BaSr2NiSi2O8 (P-3m1) by r2SCAN+rVV10 → magnetic moment 0.14 μ_B/atom